Relaxed structures from a DFT study of Cu on Al's site at the Sb core of the 30° Shockley partial in AlSb (F-43m)

They can include metastable forms and reference structures, such as a clean host or a free molecule. Learned potentials proposed many of the starting structures, and made any amorphous part.

The defect in the dipole's cell (Al287CuSb288), relaxed in r2SCAN:
576
Lattice="23.3494 -21.4254 1.0394 22.1577 21.4254 -0.9375 0 0 17.4789" pbc="T T T"
Sb 13.609 10.234 -0.413
Al 16.15 11.12 -0.271
Al 31.293 11.142 -0.324
Sb 18.715 6.665 -0.224
Sb 26.307 6.668 -0.182
Al 21.247 7.552 -0.185
Al 28.823 7.555 -0.238
Sb 21.225 10.229 -0.196
Sb 28.789 10.228 -0.239
Al 23.752 11.119 -0.187
Sb 16.183 13.805 -0.241
Al 18.722 14.693 -0.159
Al 26.277 14.692 -0.174
Al 26.382 3.995 -0.124
Sb 23.758 13.796 -0.146
Sb 18.793 17.372 -0.065
Sb 26.308 17.367 -0.087
Al 23.999 0.433 0.033
Al 21.332 18.281 -0.034
Sb 14.026 -0.563 0.059
Al 29.272 -3.118 0.248
Al 14.163 -3.199 0.348
Sb 34.466 -3.911 0.411
Al 11.682 -6.86 0.511
Al 34.445 -6.617 0.518
Sb 11.712 -4.231 0.529
Sb 9.135 -7.628 0.654
Al 6.653 -3.138 0.793
Al 37.026 -3.067 0.907
Sb 6.707 -0.45 0.953
Al 4.254 0.487 1.052
Sb 44.902 -0.463 1.17
Al 42.403 0.447 1.235
Sb 4.602 3.144 1.323
Sb 37.197 -0.407 1.369
Al 7.169 4.016 1.398
Sb 7.234 6.694 1.492
Al 37.578 4.08 1.616
Sb 37.619 6.742 1.66
Al 9.795 7.524 1.679
Al 12.344 11.161 1.749
Sb 12.428 3.039 1.794
Sb 35.071 3.258 1.808
Al 32.584 7.62 1.807
Sb 32.566 10.28 1.837
Al 14.948 3.983 1.927
Sb 14.903 6.665 1.851
Sb 30.092 6.679 1.938
Al 17.438 7.557 1.948
Sb 17.427 10.237 1.927
Al 30.157 4.002 2.001
Sb 22.517 6.665 2.009
Al 25.04 7.551 2.003
Sb 25.009 10.225 1.994
Al 19.96 11.124 1.987
Al 27.528 11.112 1.955
Sb 19.98 13.803 2.028
Sb 27.519 13.783 1.993
Al 22.508 14.696 2.05
Sb 10.419 -0.678 2.068
Sb 32.744 -0.454 2.115
Sb 20.057 3.107 2.051
Sb 27.65 3.106 2.064
Al 22.584 3.991 2.07
Sb 22.564 17.373 2.144
Al 25.088 18.282 2.125
Sb 25.301 -0.46 2.212
Al 12.821 0.406 2.231
Al 20.203 0.438 2.217
Al 27.812 0.434 2.175
Sb 17.68 -0.46 2.253
Sb 20.399 -18.297 2.397
Al 22.919 -17.39 2.359
Sb 22.991 -14.715 2.443
Al 22.992 -6.689 2.449
Sb 22.931 -4.015 2.373
Al 17.877 -3.127 2.407
Al 25.452 -3.13 2.376
Al 17.971 -13.804 2.509
Al 25.519 -13.823 2.451
Sb 17.977 -11.134 2.54
Sb 25.546 -11.146 2.482
Al 28.079 -10.26 2.526
Al 20.494 -10.249 2.487
Sb 20.472 -7.576 2.47
Sb 28.073 -7.582 2.496
Sb 15.39 -4.057 2.543
Sb 30.567 -4.013 2.474
Al 33.093 -3.078 2.528
Al 15.425 -6.723 2.571
Al 30.607 -6.691 2.575
Al 35.056 0.719 2.619
Sb 33.169 -11.197 2.675
Al 12.933 -10.285 2.682
Sb 12.919 -7.623 2.722
Sb 35.717 -7.563 2.732
Al 10.403 -3.29 2.65
Al 7.872 -6.757 2.854
Sb 7.886 -4.096 2.926
Al 38.266 -6.706 2.974
Al 8.154 0.459 3.036
Sb 38.327 -4.025 3.067
Al 40.889 -3.146 3.168
Sb 3.085 -0.461 3.246
Al 0.592 0.457 3.306
Sb 41.153 -0.475 3.401
Al 38.656 0.399 3.507
Sb 8.494 3.088 3.565
Sb 38.801 3.102 3.752
Al 11.081 3.895 3.916
Sb 11.075 6.603 3.9
Al 36.364 7.612 3.865
Al 33.867 4.179 4.004
Sb 33.827 6.818 3.999
Al 13.607 7.544 4.013
Sb 13.612 10.242 3.961
Al 31.307 11.139 4.043
Sb 18.719 6.671 4.149
Al 28.829 7.566 4.128
Sb 28.795 10.238 4.129
Al 16.151 11.132 4.101
Sb 16.175 13.817 4.134
Sb 16.247 3.107 4.158
Sb 31.424 3.106 4.173
Al 18.781 3.995 4.222
Al 26.381 3.995 4.242
Sb 26.315 6.669 4.184
Al 21.249 7.556 4.188
Sb 21.229 10.233 4.174
Al 23.755 11.123 4.184
Sb 23.767 13.801 4.223
Al 18.715 14.697 4.216
Al 26.289 14.696 4.196
Al 31.521 0.41 4.324
Sb 23.867 3.107 4.264
Sb 18.775 17.374 4.318
Sb 26.343 17.376 4.28
Al 21.312 18.28 4.342
Sb 21.516 -0.455 4.394
Sb 29.02 -0.462 4.404
Al 16.4 0.444 4.432
Al 24.026 0.437 4.38
Sb 24.162 -18.29 4.54
Al 21.661 -3.125 4.549
Al 19.143 -17.398 4.598
Al 26.697 -17.384 4.554
Sb 26.779 -14.708 4.64
Al 21.73 -13.822 4.636
Sb 24.259 -7.58 4.642
Sb 19.153 -4.02 4.588
Sb 26.731 -4.023 4.583
Al 29.257 -3.124 4.624
Sb 13.88 -0.474 4.566
Sb 19.211 -14.717 4.679
Al 29.319 -13.822 4.706
Sb 21.749 -11.145 4.67
Sb 29.359 -11.14 4.724
Al 16.721 -10.259 4.742
Al 24.274 -10.255 4.663
Sb 16.702 -7.593 4.74
Al 19.21 -6.692 4.657
Al 26.788 -6.697 4.667
Al 14.102 -3.139 4.7
Sb 14.212 -11.158 4.835
Al 31.904 -10.261 4.836
Sb 31.919 -7.563 4.781
Sb 34.486 -3.91 4.775
Al 11.628 -6.696 4.895
Al 34.453 -6.617 4.882
Sb 11.595 -4.003 4.921
Sb 9.131 -7.619 5.023
Al 6.712 -3.157 5.155
Al 35.115 0.718 5.234
Al 37.068 -3.101 5.256
Sb 6.97 -0.474 5.27
Al 4.445 0.456 5.389
Sb 44.824 -0.463 5.567
Al 42.326 0.449 5.642
Sb 37.43 -0.474 5.717
Sb 4.636 3.13 5.68
Al 7.194 4.006 5.745
Sb 7.246 6.688 5.848
Al 37.603 4.084 5.956
Sb 37.626 6.746 6.031
Al 9.797 7.543 6.048
Sb 35.114 3.235 6.134
Al 12.345 11.172 6.119
Sb 12.396 3.044 6.203
Sb 14.896 6.661 6.229
Al 32.578 7.63 6.21
Sb 32.565 10.288 6.221
Al 14.942 3.976 6.314
Al 30.146 4.008 6.339
Sb 30.086 6.684 6.307
Al 17.435 7.555 6.319
Sb 17.426 10.236 6.295
Al 27.531 11.111 6.326
Sb 20.079 3.115 6.422
Sb 27.641 3.107 6.433
Al 22.6 3.998 6.441
Sb 22.527 6.671 6.378
Al 25.048 7.555 6.37
Sb 25.013 10.228 6.364
Al 19.961 11.122 6.356
Sb 19.983 13.8 6.394
Sb 27.519 13.781 6.369
Al 22.511 14.696 6.416
Sb 32.96 -0.394 6.468
Sb 22.572 17.373 6.504
Al 25.096 18.286 6.481
Sb 17.762 -0.457 6.577
Sb 25.265 -0.462 6.596
Al 20.259 0.446 6.565
Al 27.767 0.434 6.572
Al 22.905 -17.389 6.733
Sb 22.926 -4.016 6.749
Al 25.446 -3.131 6.749
Sb 20.382 -18.296 6.771
Sb 22.985 -14.713 6.814
Al 25.512 -13.814 6.822
Sb 20.47 -7.575 6.846
Al 22.989 -6.689 6.822
Sb 30.592 -3.991 6.837
Al 17.881 -3.126 6.761
Al 12.674 0.431 6.816
Al 17.977 -13.8 6.881
Sb 17.977 -11.13 6.922
Sb 25.547 -11.137 6.85
Al 20.495 -10.247 6.861
Al 28.082 -10.25 6.897
Sb 28.083 -7.57 6.865
Al 15.427 -6.707 6.922
Al 30.62 -6.675 6.94
Sb 15.382 -4.034 6.868
Al 33.124 -3.044 6.884
Sb 33.169 -11.184 7.046
Al 12.935 -10.29 7.02
Sb 12.927 -7.63 7.023
Sb 35.714 -7.556 7.106
Al 7.872 -6.763 7.232
Al 10.381 -3.271 7.222
Sb 7.871 -4.103 7.33
Al 38.261 -6.698 7.356
Sb 38.309 -4.016 7.466
Sb 3.127 -0.454 7.543
Al 40.869 -3.135 7.552
Al 0.629 0.459 7.624
Al 8.011 0.486 7.577
Sb 10.382 -0.654 7.841
Sb 41.06 -0.458 7.825
Al 38.553 0.473 7.966
Sb 8.46 3.118 7.953
Sb 38.783 3.149 8.137
Al 36.361 7.621 8.234
Al 11.057 3.927 8.311
Al 33.866 4.06 8.348
Sb 11.064 6.627 8.274
Sb 13.612 10.25 8.33
Sb 33.852 6.732 8.358
Al 13.603 7.555 8.386
Al 31.296 11.145 8.417
Sb 16.276 3.116 8.528
Sb 31.39 3.135 8.532
Sb 18.73 6.685 8.518
Al 28.825 7.557 8.502
Sb 21.231 10.239 8.545
Sb 28.792 10.229 8.501
Al 16.155 11.13 8.469
Sb 16.186 13.813 8.5
Al 31.605 0.472 8.611
Sb 23.871 3.107 8.639
Al 18.799 4.012 8.588
Al 26.384 3.998 8.616
Sb 26.31 6.671 8.558
Al 21.259 7.564 8.557
Al 23.757 11.124 8.553
Sb 23.76 13.8 8.595
Al 18.725 14.698 8.581
Al 26.278 14.691 8.567
Sb 29.096 -0.451 8.737
Sb 18.796 17.375 8.677
Sb 26.307 17.367 8.653
Al 21.336 18.282 8.707
Sb 21.498 -0.452 8.783
Al 24.005 0.436 8.768
Al 16.577 0.459 8.771
Sb 24.172 -18.289 8.898
Al 26.709 -17.387 8.907
Sb 26.743 -4.014 8.95
Al 21.649 -3.122 8.92
Sb 14.121 -0.472 8.902
Al 19.143 -17.394 8.977
Sb 26.783 -14.71 8.999
Al 21.731 -13.821 9.009
Sb 21.756 -11.144 9.039
Al 24.279 -10.252 9.034
Sb 24.267 -7.577 9.01
Al 19.197 -6.687 9.029
Al 26.795 -6.689 9.034
Sb 19.137 -4.015 8.958
Al 29.272 -3.118 8.986
Sb 19.213 -14.716 9.051
Al 29.324 -13.832 9.066
Sb 29.359 -11.146 9.09
Al 16.705 -10.243 9.114
Sb 16.678 -7.566 9.116
Al 14.148 -3.153 9.068
Sb 14.19 -11.132 9.209
Al 31.899 -10.255 9.205
Sb 31.913 -7.56 9.153
Sb 34.466 -3.91 9.151
Al 11.689 -6.857 9.256
Al 34.446 -6.615 9.256
Sb 11.719 -4.227 9.276
Sb 9.14 -7.625 9.394
Al 6.653 -3.146 9.529
Al 37.027 -3.067 9.646
Sb 6.71 -0.455 9.693
Al 4.259 0.487 9.795
Sb 44.904 -0.462 9.913
Al 42.403 0.446 9.976
Sb 37.194 -0.407 10.108
Sb 4.605 3.146 10.058
Al 7.172 4.016 10.131
Sb 7.234 6.696 10.227
Al 37.577 4.081 10.356
Sb 37.619 6.743 10.4
Al 9.785 7.553 10.423
Sb 12.432 3.082 10.55
Sb 35.071 3.259 10.548
Al 32.586 7.627 10.548
Al 12.344 11.169 10.491
Sb 14.91 6.683 10.594
Sb 32.57 10.289 10.579
Al 14.963 4.004 10.676
Al 30.159 4.006 10.741
Sb 30.095 6.683 10.679
Al 17.446 7.568 10.688
Al 25.048 7.56 10.743
Sb 17.431 10.247 10.667
Sb 25.016 10.233 10.735
Al 19.965 11.13 10.727
Al 27.534 11.12 10.694
Sb 27.529 13.792 10.733
Sb 10.466 -0.649 10.771
Sb 20.078 3.117 10.796
Sb 27.653 3.109 10.804
Al 22.599 4.001 10.813
Sb 22.527 6.674 10.751
Sb 19.983 13.808 10.769
Al 22.512 14.7 10.791
Sb 32.74 -0.453 10.855
Al 27.814 0.436 10.914
Sb 22.57 17.376 10.887
Al 25.096 18.285 10.867
Sb 17.756 -0.451 11.002
Sb 25.304 -0.457 10.951
Al 20.253 0.45 10.967
Sb 20.4 -18.298 11.136
Al 22.919 -17.391 11.099
Sb 22.933 -4.014 11.111
Al 17.884 -3.121 11.145
Al 25.453 -3.127 11.115
Al 12.86 0.473 11.056
Sb 22.991 -14.715 11.182
Al 17.972 -13.804 11.248
Al 25.519 -13.823 11.19
Sb 25.547 -11.145 11.22
Al 20.496 -10.248 11.226
Sb 20.474 -7.575 11.208
Sb 28.073 -7.58 11.235
Al 22.994 -6.687 11.187
Sb 30.566 -4.011 11.213
Sb 17.979 -11.133 11.279
Al 28.079 -10.258 11.265
Al 15.418 -6.676 11.315
Al 30.607 -6.689 11.314
Sb 15.372 -3.989 11.283
Al 33.092 -3.077 11.266
Sb 33.164 -11.175 11.417
Al 12.937 -10.273 11.426
Al 10.414 -3.262 11.39
Al 35.054 0.719 11.357
Sb 12.923 -7.607 11.471
Sb 35.717 -7.557 11.474
Al 7.881 -6.745 11.593
Al 38.267 -6.703 11.715
Sb 7.899 -4.081 11.663
Sb 38.327 -4.022 11.807
Al 8.178 0.465 11.762
Al 40.89 -3.145 11.908
Sb 3.093 -0.458 11.99
Al 0.597 0.457 12.048
Sb 41.151 -0.475 12.141
Al 38.653 0.4 12.245
Sb 8.495 3.096 12.294
Sb 38.801 3.102 12.491
Sb 11.066 6.627 12.634
Al 36.366 7.614 12.605
Al 11.074 3.922 12.676
Al 33.867 4.18 12.744
Sb 33.828 6.821 12.738
Sb 13.611 10.244 12.702
Al 13.602 7.545 12.755
Al 16.15 11.131 12.842
Al 31.314 11.157 12.785
Sb 16.258 3.11 12.897
Sb 31.425 3.108 12.913
Sb 18.722 6.676 12.889
Sb 26.321 6.676 12.925
Al 21.254 7.561 12.928
Al 28.835 7.575 12.868
Sb 21.232 10.237 12.914
Sb 28.803 10.249 12.869
Al 23.759 11.129 12.924
Sb 16.175 13.817 12.875
Al 26.297 14.704 12.936
Sb 23.874 3.11 13.007
Al 18.789 4.001 12.962
Al 26.386 4 12.983
Sb 23.774 13.806 12.964
Al 18.715 14.696 12.956
Sb 26.359 17.383 13.022
Sb 21.54 -0.453 13.147
Sb 29.02 -0.461 13.145
Al 16.425 0.438 13.145
Al 24.042 0.439 13.128
Al 31.52 0.411 13.065
Sb 18.776 17.374 13.059
Al 21.312 18.28 13.082
Sb 24.163 -18.289 13.278
Al 19.144 -17.399 13.337
Al 26.7 -17.384 13.292
Sb 19.156 -4.019 13.325
Sb 26.732 -4.022 13.323
Al 21.665 -3.124 13.287
Sb 19.213 -14.719 13.416
Sb 26.78 -14.708 13.378
Al 21.732 -13.822 13.375
Al 29.32 -13.821 13.444
Sb 21.751 -11.145 13.408
Al 24.276 -10.255 13.402
Sb 24.26 -7.579 13.381
Al 19.214 -6.69 13.395
Al 26.789 -6.696 13.406
Al 29.257 -3.123 13.364
Sb 13.891 -0.354 13.42
Sb 29.358 -11.138 13.463
Al 16.721 -10.252 13.475
Sb 16.702 -7.581 13.468
Sb 31.917 -7.558 13.523
Sb 34.485 -3.907 13.515
Al 14.11 -3.05 13.469
Sb 14.215 -11.154 13.575
Al 31.9 -10.253 13.58
Al 11.637 -6.655 13.639
Al 34.452 -6.614 13.623
Sb 11.609 -3.948 13.669
Sb 9.143 -7.596 13.765
Al 6.729 -3.139 13.897
Al 37.067 -3.1 13.996
Sb 7.002 -0.46 14.011
Al 35.114 0.718 13.973
Al 4.465 0.458 14.13
Sb 44.823 -0.462 14.305
Al 42.325 0.449 14.381
Sb 4.635 3.132 14.419
Sb 37.43 -0.473 14.457
Al 7.192 4.006 14.479
Sb 7.246 6.688 14.585
Al 37.604 4.083 14.695
Sb 37.628 6.745 14.769
Al 9.796 7.543 14.792
Sb 12.325 2.902 14.879
Sb 35.115 3.236 14.872
Al 32.579 7.633 14.949
Al 12.343 11.169 14.861
Al 14.867 3.897 15.031
Sb 14.869 6.61 14.962
Sb 30.087 6.686 15.047
Sb 17.415 10.215 15.034
Sb 32.566 10.292 14.96
Al 30.147 4.009 15.078
Sb 22.528 6.673 15.118
Al 17.413 7.525 15.056
Al 25.051 7.56 15.109
Sb 25.019 10.235 15.103
Al 19.952 11.11 15.095
Al 27.539 11.126 15.065
Sb 19.979 13.791 15.133
Sb 27.536 13.802 15.109
Sb 32.96 -0.393 15.208
Sb 20.077 3.112 15.163
Sb 27.643 3.108 15.174
Al 22.599 3.998 15.181
Al 22.509 14.692 15.155
Sb 22.572 17.371 15.243
Al 25.098 18.287 15.219
Sb 17.763 -0.46 15.312
Sb 25.27 -0.462 15.344
Al 20.261 0.443 15.307
Al 27.771 0.435 15.316
Sb 20.383 -18.296 15.51
Al 22.907 -17.389 15.473
Sb 22.927 -4.017 15.488
Al 17.883 -3.129 15.499
Al 25.447 -3.131 15.489
Sb 22.986 -14.713 15.553
Al 17.978 -13.801 15.615
Al 25.514 -13.814 15.562
Sb 25.547 -11.137 15.59
Al 28.082 -10.251 15.638
Al 20.496 -10.247 15.599
Sb 20.471 -7.575 15.585
Sb 28.083 -7.571 15.605
Al 22.99 -6.69 15.561
Sb 15.383 -4.038 15.6
Sb 30.591 -3.989 15.578
Al 33.123 -3.043 15.624
Cu 12.66 0.407 15.568
Sb 17.979 -11.13 15.653
Al 15.431 -6.71 15.653
Al 30.619 -6.673 15.682
Sb 33.167 -11.183 15.788
Al 12.936 -10.284 15.758
Sb 12.927 -7.622 15.758
Sb 35.712 -7.557 15.846
Al 7.893 -6.727 15.973
Al 10.423 -3.167 15.973
Al 38.259 -6.7 16.096
Sb 7.909 -4.054 16.076
Sb 38.308 -4.016 16.205
Al 40.868 -3.135 16.291
Sb 3.129 -0.453 16.277
Al 8.046 0.489 16.334
Al 0.63 0.459 16.36
Sb 10.478 -0.532 16.642
Sb 41.059 -0.457 16.563
Al 38.553 0.474 16.705
Sb 8.442 3.127 16.696
Sb 38.785 3.149 16.876
Al 11.058 3.864 17.005
Sb 11.066 6.586 17
Al 36.362 7.619 16.971
Al 33.866 4.058 17.087
Sb 33.852 6.731 17.096
Al 13.595 7.532 17.12
Sb 16.236 3.083 17.249
Sb 31.39 3.134 17.271
Al 18.767 3.987 17.32
Al 31.607 0.471 17.352
Sb 23.866 3.104 17.38
Sb 21.486 -0.456 17.529
Sb 29.099 -0.451 17.479
Al 16.489 0.419 17.468
Sb 24.173 -18.289 17.638
Al 26.71 -17.386 17.648
Al 19.144 -17.393 17.716
Sb 26.783 -14.71 17.739
Al 21.731 -13.821 17.748
Sb 19.136 -4.016 17.699
Sb 26.743 -4.015 17.69
Al 21.648 -3.126 17.66
Sb 19.212 -14.714 17.789
Al 29.326 -13.835 17.806
Sb 21.755 -11.144 17.779
Sb 29.359 -11.149 17.831
Al 16.709 -10.253 17.846
Al 24.278 -10.253 17.774
Sb 16.682 -7.581 17.843
Sb 24.267 -7.577 17.751
Al 19.198 -6.69 17.769
Al 26.795 -6.69 17.775
Sb 14.191 -11.135 17.944
Al 31.9 -10.26 17.949
Sb 31.913 -7.563 17.894
